Simulation summary

amorphous In-Ga-Zn oxide (In:Ga:Zn = 3:2:1), H atom (neighbours In at 1.78 Å (which has 5 O), In at 2.17 Å (5 O); nearest O at 2.21 and 2.50 Å) at interstitial H (charge -1; as H on metal; nearest metals In at 1.8 Å, In at 2.2 Å, Zn at 2.8 Å, In at 3.2 Å and Ga at 3.4 Å) by r2SCAN (remark: such values missed their lab check, which had only other elements; a learned potential made the glass; usually not the lowest form at this charge) → ²H quadrupole coupling constant C_Q 0.049 MHz, asymmetry η$_{Q}$ of the quadrupole coupling tensor 0.37
gas-phase conversion of ScBr$_{3}$ to Sc(CH$_{3}$S)Br$_{2}$ via protonolysis by CH$_{3}$SH with release of HBr by ωB97X-D3(BJ) → reaction entropy ΔS$_{r}$ (298 K, 1 bar) -6.9 J/(mol K), ZPE correction to ΔH$_{rxn}$ -5.8 kJ/mol
the reaction cyclo[CH2CHCHCHCHCH]* → C6H6* + H* on Si/Ti-terminated C54-TiSi2(131) (axes a < b < c) by optB88-vdW//rev-vdW-DF2 (remark: not checked against measurements) → ΔE of reaction with adsorbates at infinite separation -0.44 eV
reaction CoCp(CO)2(g) + 12 N2O(g) → Co(s) + 7 CO2(g) + 5/2 H2(g) + 12 N2(g) by ωB97M(2) with measured sublimation enthalpies (remark: the same calculation in ωB97M-V missed its lab check) → reaction enthalpy at 298 K -34.91 eV